First-principles data

We ran RPBE on rescaled r²SCAN geometries on the Cu-O pair (Cu on Ru's site and interstitial O) in RuAl in Pm-3m (CsCl type structure, 108-site supercell) (remark: not checked against measurements; the interaction reaches far, so further shells and periodic images may matter; only an order of magnitude, with no vibrational entropy) and found that its log10 of the equilibrium pairing constant (the pairs' concentration over the product of the lone atoms', all per host atom, in dilute solution at 100 °C) is 2.7 and its log10 of the equilibrium pairing constant (the pairs' concentration over the product of the lone atoms', all per host atom, in dilute solution at 400 °C) is 1.9.
We ran RPBE on rescaled r²SCAN geometries on the Al-F pair (Al on Ir's site and F off-centre on a vacant Ir site) in Ir in Fm-3m (108-site supercell) (remark: not checked against measurements; may include binding to the vacancy beside F; only an order of magnitude, with no vibrational entropy) and found that its log10 of the equilibrium pairing constant (the pairs' concentration over the product of the lone atoms', all per host atom, in dilute solution at 100 °C) is 12.8 and its log10 of the equilibrium pairing constant (the pairs' concentration over the product of the lone atoms', all per host atom, in dilute solution at 400 °C) is 7.3.